DFT results

DFT-PBEsol predicts that the band of the rock of CH3 bonded to Hf (the lower in wavenumber of 2 such; one mode per cell) at the reacting site after the step O-H* + HfCp2Me2 → O-Hf(C5H5)2Me* + CH4 on α-cristobalite SiO2(101) with 4.9 single silanols per nm² (1.6 nm² cell) (remark: not checked against measurements; the product may have lower forms; less sure, as it couples to atoms that were held) has an infrared intensity per cell for polarization perpendicular to the surface of 6.1 km/mol. DFT-PBEsol gives the band of the antisymmetric deformation of CH3 bonded to Si (6 modes per cell) at the reacting site after the step N-H* + SiMe3(NMe2) → N-SiMe3* + HNMe2 on β-Si3N4(10-10) (NH2: 4.5 nm⁻², NH: 4.5 nm⁻²) (lateral cell size 1.3 nm²) (remark: not checked against measurements; the product may have lower forms) an infrared intensity per cell for polarization perpendicular to the surface of 6.7 km/mol. r2SCAN+rVV10 gives the band of the antisymmetric Hf-O stretch of O bonded to two Hf (mixed with the antisymmetric Hf-O stretch of O bonded to three Hf; one mode per cell) at the reacting site after the step O-H* + O-Hf(OH)3* → (O)2Hf(OH)2* + H2O (earlier: HfCl4 binds at O-H and loses Cl as HCl, then H2O replaces the grafted group's Cl with OH, releasing HCl (three times)) on hydroxyl-terminated monoclinic HfO2(-111) with 2.3 terminal and 2.3 bridged OH per nm² (lateral cell size 1.3 nm²) (remark: not checked against measurements; the product may have lower forms; less sure, as it couples to atoms that were held) an infrared intensity per cell for polarization perpendicular to the surface of 0.1 km/mol. rev-vdW-DF2 gives the band of the antisymmetric Zr-O stretch of O bonded to Hf and two Zr (mixed with the skeletal bend at Hf bonded to three Cl and three O; one mode per cell) at the reacting site after the step O-H* + HfCl4 → O-HfCl3* + HCl on hydroxylated m-ZrO2(001) surface at a bridging OH coverage of 7.5 nm⁻² (lateral cell size 1.1 nm²) (remark: not checked against measurements; the product may have lower forms; less sure, as it couples to atoms that were held) an infrared intensity per cell for polarization perpendicular to the surface of 9.6 km/mol. rev-vdW-DF2 gives the band of the torsion of CH3 bonded to three Mo (one mode per cell) at the reacting site after the step InMe3 → InMe2* + Me* on pristine Mo(110) slab (lateral cell size 1.1 nm²) (remark: not checked against measurements; the product may have lower forms) an infrared intensity per cell for polarization perpendicular to the surface of 0.8 km/mol. r2SCAN+rVV10 predicts that the band of the antisymmetric C-H stretch of CH3 bonded to Ga (4 modes per cell) at the reacting site after the step Ga(CH3)3(g) → Ga(CH3)2* + CH3* (at two bonded surface atoms (bare Si and bare Si)) on otherwise hydrogen-terminated Si(110) surface (lateral cell size 1.3 nm²) (remark: not checked against measurements; the product may have lower forms) has an infrared intensity per cell for polarization perpendicular to the surface of 9.8 km/mol. DFT-PBEsol gives the band of the symmetric Ta-N stretch of NH bonded to three Ta (mixed with the skeletal bend at NH bonded to three Ta; 11 modes per cell) on θ-TaN(0001), with a full layer of NH in the places of the next N (lateral cell size 0.9 nm²) (remark: not checked against measurements; this method's intensities are noisy here, and weak ones by twofold or more; an idealized termination) an infrared intensity per cell for polarization perpendicular to the surface of 0.0 km/mol. r2SCAN+rVV10 gives the band of the Rh-C stretch of C bonded to Ni, O and Rh (mixed with the skeletal bend at Ni bonded to three C and three Rh; one mode per cell) at the reacting site after the step Ni(CO)4 → Ni(CO)3* + CO* on bare Rh(111) (1.0 nm² cell) (remark: not checked against measurements; the product may have lower forms) an infrared intensity per cell for polarization perpendicular to the surface of 1.8 km/mol. DFT-PBEsol gives the band of the Hf-O stretch of O bonded to two Al and Hf (mixed with the Al-O stretch of O bonded to two Al and Hf; one mode per cell) at the reacting site after the step O-HfCl3* + H2O → O-HfCl2(OH)* + HCl (earlier: HfCl4 binds at O-H and loses Cl as HCl) on surface-hydroxylated α-Al2O3(0001) with bridge-bonded OH at an areal density of 15.3 nm⁻² (lateral cell size 1.4 nm²) (remark: not checked against measurements; the product may have lower forms; rough, from few k-points) a total in-plane IR intensity per cell (both components added) of 240 km/mol. DFT-PBEsol gives the band of the symmetric W-O stretch of O bonded to C and two W (mixed with the Mo-C stretch of C bonded to Mo and O; 2 modes per cell) at the reacting site after the step Mo(CO)6 → Mo(CO)5* + CO* on pristine W(110) slab (lateral cell size 1.1 nm²) (remark: not checked against measurements; the product may have lower forms) an infrared intensity per cell for polarization perpendicular to the surface of 0.5 km/mol. rev-vdW-DF2 gives the band of the Si-Si stretch of SiH2 bonded to two Si (mixed with the motion of the slab's own bonds; Si-Si stretch of SiH2 bonded to Si; one mode per cell) at the reacting site after the step Si2H6(g) → Si2H5* + H* (at the two atoms of one dimer (bare Si and bare Si)) on clean (001) surface of Si0.75Ge0.25, 2×1-reconstructed (lateral cell size 2.4 nm²) (remark: not checked against measurements; the product may have lower forms) an infrared intensity per cell for polarization perpendicular to the surface of 0.0 km/mol. DFT-PBEsol predicts that the band of the Ge-H stretch of GeH bonded to three Ge (2 modes per cell) beside the reacting site before the step B2H6(g) → BH3* + BH3(g) (at two bonded surface atoms (bare Ge and bare Ge)) on otherwise H-covered Ge(110) (1.4 nm² cell) (remark: not checked against measurements) has an infrared intensity per cell for polarization perpendicular to the surface of 26 km/mol.